ZnAu$_{2}$O$_{4}$ (I4$_{1}$/amd) by r2SCAN meta-GGA -> NN Zn–O separation 1.95 angstrom, NN Au–O separation 2.00 angstrom
Ca3GaAs3 (P63/m) by r2SCAN+rVV10 -> NN Ga–As separation 2.39 angstrom, NN Ca–As separation 2.89 angstrom